Computed values

ordered Hg0.8Cd0.2Se0.4Te0.6 (space group Imm2, No. 44), +0.5% biaxial strain in the (010) plane by Stillinger-Weber (force field) => lowest optical phonon at the zone centre (negative if imaginary) 32.29 cm⁻¹
BaZrCu (space group P4/nmm) by r²SCAN => density of states within about 0.2 eV of the Fermi level 1.118 states/eV per atom, Drude plasma energy (mean over directions) 3.177 eV, Drude plasma energy (in the basal plane) 3.530 eV, resistivity times mean free path, ρλ (mean over directions) 14.28 10⁻¹⁶ Ω m², resistivity times mean free path, ρλ (in the basal plane) 11.42 10⁻¹⁶ Ω m², resistivity times mean free path, ρλ (along c) 28.54 10⁻¹⁶ Ω m²
ordered RbNaSe0.5Te0.5 (space group P4mm, No. 99) by RS-DDH => computed band gap 3.48 eV
LiFeBr4 (space group Cmmm) by r²SCAN (remark: doubtful: it relaxed to a cell whose proportions differ from the given one's by over 8%) => volume 25.9 Å³ per atom
ordered In0.6Al0.4P0.4Sb0.6 (space group R3m, No. 160) by GAM => elastic constant C44 24.65 GPa, Poisson's ratio (Hill average) 0.243, Vickers hardness (empirical estimate) 4.113 GPa, longitudinal speed of sound in a polycrystal 4.217 km/s, transverse speed of sound in a polycrystal 2.457 km/s, elastic Debye temperature 260.1 K
PbV2O6 (lead(II) metavanadate) (space group P-31m, No. 162) by r²SCAN => hole mass (harmonic mean over directions) 0.608 m_e
CH4 (methane) (space group I-43m, No. 217), at 0.5 GPa by vdW-DF-C09 (remark: without LO-TO splitting) => highest zone-center phonon frequency 3033 cm⁻¹
V-Ir-Ga compound V6IrGa (space group Pm-3, No. 200) by rVV10 => volume 13.8 Å³ per atom